DFT results

r2SCAN molecular dynamics run on InGaAs2, Ga primary knock-on atom (PKA), zinc blende with CuAu-type order, bonded to 4 As, 144-atom cell at 0 K, knock-on along [0.79 -1 -0.08], 30° off the nearest bond, miss distance 0.6 Å at the Ga atom 4.1 Å ahead, one trajectory, 13.1 eV recoil finished: kinetic energy of the struck atom (at 6.77 fs) = 12.29 eV, kinetic energy of the struck atom (at 8.7 fs) = 11.71 eV, kinetic energy of the struck atom (at 12.72 fs) = 9.96 eV, kinetic energy of the struck atom (at 17.13 fs) = 7.68 eV, kinetic energy of the struck atom (at 27.78 fs) = 5.56 eV, kinetic energy of the struck atom (at 39.45 fs) = 4.94 eV
r2SCAN ΔSCF on HSE06 geometries run on amorphous SiO2 on rutile SnO2(101), Si atom (bonded to 4 O at 1.60 to 1.61 Å; 5.2 Å into the amorphous SiO2 from the interface) in a stack (remark: atoms' shifts narrowly missed their lab check; one small model of the interface; the frozen core made Si's shifts 12% too large in test molecules) finished: core-level Si 2p binding-energy shift (relative to the mean line inside the amorphous SiO2) = -0.11 eV
PBE0-D3(BJ) on r2SCAN+rVV10 geometries run on La2Si2O7 (amorphous), reaction Si-O + HF → Si-F + H-O of one molecule with one Si-O bond, for cleavage of one 1.64 Å bond chosen for its low final-state energy, with attack on Si bound to 4 O and the leaving O bridging 1 Si and 2 La at 96° and 108° to the cleaved bond (remark: not checked against measurements; a learned potential made the glass; other bonds change too; the search is unsure in glasses with a metal) finished: energy of the molecule beside the bond before it reacts (relative to the free gas and the empty glass) = -0.65 eV
r2SCAN on r2SCAN+rVV10 geometries run on hydroxylated m-ZrO2(-111) slab with 4.5 bridge-bonded OH per nm² of surface, Cl atom (bonded to 2 F, and to O of the surface) of intact adsorbed ClF3, 0.75 nm⁻² coverage (remark: at best metastable, as a reacted form is lower; less sure, as electrons probably drifted into a level that the hole pulls down) finished: Bader charge of Cl (with the core hole, counting its charge) = 1.04 e, adsorbate's gain of Bader electrons with the core hole (which overstates the charge transfer) = 0.65
r2SCAN on HSE06 geometries run on α-Al2O3 [R-3c], C on Al's site next to Zn on Al's site, charge -1, spin 1/2, about C1 symmetry finished: net spin on all the Al atoms = 0.05 electrons, net spin on all the C atoms = 0.68 electrons, net spin on all the O atoms = 0.27 electrons, net spin on all the Zn atoms = 0.00 electrons
RPBE ΔSCF on r2SCAN+rVV10 geometries run on Mo(110) with one threefold-site O atom per two top-layer Mo atoms (2×1 periodicity), Si atom (in C8H21N2Si; bonded to H and 2 N, and to O of the surface) of reacted SiH2(NHtBu)2 (split into C8H21N2Si (on O) and H (on Mo)), 0.55 nm⁻² coverage (remark: its lab check passed, but had no case like this; other products may be lower) finished: core-level Si 2p3/2 binding energy (from the Fermi level, calibrated to one measured line) = 101.73 eV
DFT-HSE06 run on o-hafnium oxide [Pca21], titanium–scandium complex (Ti_{Hf}–Sc_{Hf}), charge 0, spin 1/2, about C1 symmetry, nucleus: O with 1 Ti at 2.03 Å, 1 Hf at 2.30 Å and 1 Sc at 2.38 Å, with the most spin (remark: a lower, rearranged state exists; the electron may be partly the host's own) finished: isotropic ¹⁷O hyperfine coupling a = -49.4 MHz, axial ¹⁷O hyperfine coupling b (A∥ = a + 2b) = -124 MHz, quadrupole coupling eQVzz/h of ¹⁷O = -13.5 MHz, field-gradient asymmetry η = 0.21, net spin on the atom (in its Voronoi cell) = 0.833 electrons, net s spin on the atom (in its PAW sphere) = 0.012 electrons
ωB97M-V//ωB97X-D3(BJ) run on reactant adduct in the vapor-phase ligand-exchange step PtCl2(CO)2 + Al(C2H5)3 → Pt(C2H5)Cl(CO)2 + Al(C2H5)2Cl, 2S+1 = 1 (remark: not checked against measurements) finished: enthalpy at 298 K relative to the separated reactants = -56.6 kJ/mol
RPBE//rev-vdW-DF2 run on the reaction RhCp(CO)2* → RhCp(CO)* + CO* on Rh(211) precovered with 7.9 O per nm², 1.78 nm² cell (remark: the barrier may be too high, as the path starts above the reactants' lowest state; the layer rearranges into a higher form than its reference, and a lower one may exist) finished: energy of the transition state relative to the gas-phase reactant = 1.07 eV, energy of the transition state less that on the clean surface, both relative to the gas = 3.52 eV
r2SCAN+rVV10 run on a shorted capacitor of polar (Pca21) Hf0.5Zr0.5O2 (001) between Si-ended CoSi2(001) electrodes, 8 cation planes thick, ordered alloy, fluorite-type CoSi2 strained to fit the film, abrupt single-domain model, polarization counted from cubic fluorite, with 1/2 O removed and 1/2 N added for each outermost cation at its top interface, polarized toward the top interface, planes counted from the interface that the polarization points away from (remark: not checked against measurements; the electrode is strained by up to 5.1%) finished: mean cation Bader charge in cation plane 7 = 2.66 e, mean cation Bader charge in cation plane 8 = 2.34 e
r2SCAN+rVV10//rev-vdW-DF2 run on adlayer of vtms on Al/Cu-terminated θ-CuAl2(101), 1.88 nm² cell, vtms: vinyltrimethylsilane, SiC5H12 (remark: not checked against measurements; the surface itself rearranges; a forced packing, past saturation) finished: mean adsorption energy per adsorbate (negative if bound) (3.7 per nm²) = -0.57 eV, mean adsorption energy per adsorbate (negative if bound) (4.3 per nm²) = -0.14 eV
BEEF-vdW on rescaled rev-vdW-DF2 geometries run on Pd in place of one Ni atom 4.0 Å below the ferromagnetic Ni(111) surface (remark: the same calculation in rev-vdW-DF2 missed its lab check on pure metals) finished: substitution energy (Pd taken from solid Pd, Ni returned to ferromagnetic solid Ni) = 0.28 eV
DD-PBE0 on HSE06 geometries run on gallium nitride, manganese–magnesium complex (Mn_{Ga}–Mg_{Ga}), charge 0, spin 3/2, about Cs symmetry, nucleus: Ga with 4 N at 1.90 to 2.01 Å, 3.23 Å from the atom with the most spin, mean of 2 alike (remark: the isotropic part lacks core polarization) finished: isotropic ⁶⁹Ga hyperfine coupling a = 25.9 MHz, axial ⁶⁹Ga hyperfine coupling b (A∥ = a + 2b) = 1.58 MHz
DFT-r2SCAN run on trinickel silicide [Pm-3m], L12, (111)[11-2] shear, remaining stress components relaxed to zero finished: stiffness of the softest long-wavelength acoustic wave (at 3.5% shear strain) = 79.8 GPa
DFT-r2SCAN run on amorphous oxide of Ga and Zn in the atomic ratio 1:2, O atom (bonded to 4 Zn; 3.11 Å from the defect) at an O vacancy holding one H (charge +1; as H on metal; the missing O was bonded to 4 Zn; nearest metals Zn at 1.7 Å, Zn at 2.0 Å, Zn at 2.2 Å, Zn at 2.7 Å and Zn at 3.2 Å) (remark: such values missed their lab check; a learned potential made the glass) finished: quadrupole coupling C_Q of ¹⁷O = -2.31 MHz, field-gradient asymmetry η = 0.79
harmonic transition-state theory on optB88-vdW//rev-vdW-DF2 run on the reaction Al(CH2CHCH2)I* → AlI* + CH2CHCH2* on Al-terminated Ni2Al3(10-11) (remark: the same calculation in rev-vdW-DF2 missed its lab check on barriers) finished: log10 of the forward rate constant in s⁻¹ (200 °C) = 5.4, log10 of the forward rate constant in s⁻¹ (300 °C) = 6.8, log10 of the forward rate constant in s⁻¹ (400 °C) = 7.9, log10 of the backward rate constant in s⁻¹ (300 °C, per site at unit coverages) = 4.4